An O atom (bonded to 1 In and 2 Ga at 1.85 to 2.06 Å) in amorphous In-Ga-Zn-O (In:Ga:Zn = 1:2:1) (pristine, quenched model 2) was studied in r2SCAN with semicore states (remark: such values missed their lab check; a learned potential made the glass), where its ¹⁷O quadrupolar coupling constant C_Q equals 6.07 MHz.
An O atom (bonded to 1 In and 3 Zn; 2.88 Å from the defect) at interstitial H (charge -1; as H on metal; nearest metals Zn at 1.6 Å, Zn at 1.7 Å, Zn at 2.6 Å, Zn at 2.6 Å and Zn at 2.8 Å) in amorphous In-Zn-O with In:Zn = 1:3 was studied in r²SCAN (remark: such values missed their lab check; a learned potential made the glass; usually not the lowest form at this charge; includes a lasting rearrangement of the glass), where its ¹⁷O quadrupolar coupling constant C_Q equals 1.33 MHz and its asymmetry parameter η of the electric field gradient tensor equals 0.83.